According to rev-vdW-DF2, HCO adsorbed on Co/Si-terminated CoSi(100) (remark: some starts fell apart, so it may be short-lived) has a net Bader charge of the adsorbate of -0.75 e, a ΔWF on adsorption, 1.17 nm² per adsorbate of -0.04 eV and a wavenumber of the stiffest harmonic adsorbate mode of 2896 cm⁻¹.
According to r2SCAN+rVV10, W(NtBu)2(NMe2)2 adsorbed on bare W(110) (adsorbed without dissociation, 0.67/nm²) (remark: partly dissociated, with a bond stretched by over 18%; at best metastable, as a reacted form is lower in r2SCAN+rVV10) has a net Bader charge of the adsorbate of -1.39 e and a change in surface work function due to the adsorbate of -1.59 eV.
At the rev-vdW-DF2 level, SiClI adsorbed on Si-terminated PtSi(011) (axes b < a < c) shows a net Bader charge of the adsorbate of 0.13 e, a ΔWF on adsorption, 1.58 nm² per adsorbate of 0.21 eV and a wavenumber of the stiffest harmonic adsorbate mode of 480 cm⁻¹.
At the rev-vdW-DF2 level, MoCp adsorbed on Si-terminated tetragonal MoSi2(112) shows a net Bader charge of the adsorbate of 0.25 e, a ΔWF on adsorption, 1.24 nm² per adsorbate of -0.60 eV and a wavenumber of the stiffest harmonic adsorbate mode of 3149 cm⁻¹.
According to rev-vdW-DF2, AlH(CH₂CHCH₂)/IrAl(110) with mixed Al/Ir termination has a net Bader charge of the adsorbate of 0.76 e, a ΔWF on adsorption, 1.02 nm² per adsorbate of -0.97 eV and a wavenumber of the stiffest harmonic adsorbate mode of 3067 cm⁻¹.
According to r2SCAN+rVV10, acetylacetone (enol) adsorbed on a free sheet of graphene (adsorbed without dissociation, 0.77/nm²) has a net Bader charge of the adsorbate of -0.01 e and a change in surface work function due to the adsorbate of -0.12 eV.
At the rev-vdW-DF2 level, CHCCH adsorbed on the N-terminated (101̄1) surface of ε-TaN shows a net Bader charge of the adsorbate of -1.09 e, a ΔWF on adsorption, 1.12 nm² per adsorbate of -0.01 eV and a wavenumber of the stiffest harmonic adsorbate mode of 3016 cm⁻¹.
According to r2SCAN+rVV10, MeCHO adsorbed on TiN(111), with a full layer of O in the places of the next N (adsorbed without dissociation, 1.08/nm²) (remark: an idealized termination; a bond of the surface opens) has a net Bader charge of the adsorbate of -0.08 e and a change in surface work function due to the adsorbate of -2.02 eV.
According to rev-vdW-DF2, Mo(NH₂)(HI)I₃ adsorbed on the Mo/N-terminated (001) surface of β-Mo₂N (remark: the program warned about an electronic state; some starts fell apart, so it may be short-lived) has a net Bader charge of the adsorbate of -0.96 e, a ΔWF on adsorption, 1.08 nm² per adsorbate of -0.54 eV and a wavenumber of the stiffest harmonic adsorbate mode of 3379 cm⁻¹.
According to r2SCAN+rVV10, SiH2(NHtBu)2 adsorbed on hydroxylated monoclinic HfO2(-111), with 2.3 terminal OH, 2.3 bridging OH and 2.3 H2O per nm² (adsorbed without dissociation, 0.76/nm²) has a net Bader charge of the adsorbate of 0.09 e and an adsorption-induced change in vacuum level, ΔE_vac of -0.66 eV.
According to rev-vdW-DF2, adsorbed CHNH on Mo(110) has a net Bader charge of the adsorbate of -1.03 e, a ΔWF on adsorption, 1.12 nm² per adsorbate of -0.48 eV and a wavenumber of the stiffest harmonic adsorbate mode of 3309 cm⁻¹.
According to rev-vdW-DF2, Mo(CO) on the Si-terminated (110) surface of Mo₃Si has a net Bader charge of the adsorbate of 0.12 e, a ΔWF on adsorption, 1.35 nm² per adsorbate of 0.22 eV and a wavenumber of the stiffest harmonic adsorbate mode of 1933 cm⁻¹.
According to r2SCAN+rVV10, AlMe2Cl adsorbed on fluorinated α-Al2O3(0001), with 5.1 terminal F and 5.1 bridging F per nm² (adsorbed without dissociation, 0.73/nm²) has a net Bader charge of the adsorbate of 0.10 e and an adsorption-induced change in vacuum level, ΔE_vac of -0.95 eV.
According to rev-vdW-DF2, Ru(cyclo[C(CH2CH2)CHCHCHCH])(dmpd) adsorbed on Ru(10-11) (dmpd: 2,4-dimethylpentadienyl) has a net Bader charge of the adsorbate of -0.87 e, a ΔWF on adsorption, 1.59 nm² per adsorbate of -1.13 eV and a wavenumber of the stiffest harmonic adsorbate mode of 3102 cm⁻¹.
According to rev-vdW-DF2, Si₂/Al₃Sc(111) with mixed Al/Sc termination has a net Bader charge of the adsorbate of -1.89 e, a ΔWF on adsorption, 1.16 nm² per adsorbate of 0.24 eV and a wavenumber of the stiffest harmonic adsorbate mode of 382 cm⁻¹.
According to rev-vdW-DF2, HCOOH adsorbed on Rh(111) with a precoverage of 9.9 CO nm⁻² (slab area 1.01 × 10⁻¹⁴ cm² per cell) has a net Bader charge of the adsorbate of 0.10 e, a ΔΦ (after minus before adsorption) of -0.53 eV and a wavenumber of the stiffest harmonic adsorbate mode of 3368 cm⁻¹.
At the r2SCAN+rVV10 level, the CHF₃/Si(100) adsorption system, bare p(2×2) substrate with buckled dimers (adsorbed without dissociation, 0.85/nm²) shows a net Bader charge of the adsorbate of -0.05 e and an adsorption-induced change in vacuum level, ΔE_vac of -0.16 eV.
According to rev-vdW-DF2, CF3C(O)2CHC(O)CFO adsorbed on Cu(111) has a net Bader charge of the adsorbate of -1.88 e, a ΔWF on adsorption, 1.41 nm² per adsorbate of 0.38 eV and a wavenumber of the stiffest harmonic adsorbate mode of 3129 cm⁻¹.
According to r2SCAN+rVV10, O₃ on the pristine trigonal α-quartz SiO₂ (0001) surface closed by siloxane bridges (adsorbed without dissociation, 0.70/nm²) has a net Bader charge of the adsorbate of -0.01 e and an adsorption-induced change in vacuum level, ΔE_vac of 0.01 eV.
According to rev-vdW-DF2, Co(EtCp) adsorbed on Al/Co-terminated CoAl(110) has a net Bader charge of the adsorbate of -0.39 e, a ΔWF on adsorption, 0.91 nm² per adsorbate of -0.77 eV and a wavenumber of the stiffest harmonic adsorbate mode of 3148 cm⁻¹.
According to rev-vdW-DF2, Al(CH₃)₃ on Al-terminated θ-CuAl₂(001) with 21.9 preadsorbed Cu atoms per nm² (slab area 1.46 × 10⁻¹⁴ cm² per cell) (remark: the surface itself rearranges; the layer rearranges into a lower form than its reference; an adsorbed state may be short-lived; the layer has a lower arrangement that the search missed; the layer is metastable) has a net Bader charge of the adsorbate of 0.21 e, a ΔΦ (after minus before adsorption) of -0.44 eV and a wavenumber of the stiffest harmonic adsorbate mode of 3017 cm⁻¹.
According to r2SCAN+rVV10, atomic F adsorbed on GaAs(100)-(2×2), ending in As dimers with one H each (at an adsorbate coverage of 0.78 per square nanometre) (remark: a self-trapped state could be lower; the gap nearly closes, so it's sensitive to the cell and method) has a net Bader charge of the adsorbate of -0.78 e, an adsorption-induced change in vacuum level, ΔE_vac of 0.41 eV and an absolute Hirshfeld spin moment of the adsorbate of 0.01 μ_B.
According to r2SCAN+rVV10, atomic H adsorbed on bare ZrN(100) (coverage 0.73 per nm²) (remark: the program warned about an electronic state) has a net Bader charge of the adsorbate of -0.64 e, a change in surface work function due to the adsorbate of 0.43 eV and an absolute Hirshfeld spin moment of the adsorbate of 0.00 μ_B.
According to r2SCAN+rVV10, HexSH adsorbed on β-Si3N4(0001) with 6.0 F and 6.0 NH per nm² (adsorbed without dissociation, 0.67/nm²) has a net Bader charge of the adsorbate of 0.07 e and an adsorption-induced change in vacuum level, ΔE_vac of -0.33 eV.